First-principles data

HISS+SOC predicts that ordered Ta0.5Nb0.5As2 in #8 (+1.5% uniaxial strain along [001]) (remark: doubtful: so small a gap may close between the k-points) has a calculated electronic band gap of 0.1 eV. vdW-DF2 gives Mg2RuAl in #194 a calculated electronic band gap of 0.0 eV. PBEsol predicts that In3Ga3NPSb4 in #25 has a calculated electronic band gap of 0.0 eV. PBEsol gives ordered Ge0.625Si0.375 in #8 (+2% biaxial strain in the (010) plane, other dimensions held) a calculated electronic band gap of 0.2 eV. GW (G₀W₀@HSE06) predicts that Cu2ZnSnS3Se in #1 (+2% uniaxial strain along [010]) has a calculated electronic band gap of 1.0 eV. r2SCANh predicts that In2GaP3 in #119 (at 2 GPa) has a calculated electronic band gap of 1.9 eV. HSE06 predicts that Ni2AgAl3 in #65 has a calculated electronic band gap of 0.0 eV. DD-r2SCANH predicts that actinium oxide (Ac2O3) in #164 (at 4 GPa) has a calculated electronic band gap of 6.1 eV. HSE06 gives Ag4C2S3O3 in Pm a calculated electronic band gap of 2.6 eV. HSE06 predicts that CaMgAgEu in #216 (remark: not the ground state) has a calculated electronic band gap of 0.0 eV. LDA gives ordered Ga0.25Al0.75P0.5Sb0.5 in #115 (-1% uniaxial strain along [001]) a calculated electronic band gap of 0.8 eV. RS-DDH gives ordered Ba0.75Ca0.25Se in #123 (-4.5% uniaxial strain along [110]) a calculated electronic band gap of 3.0 eV.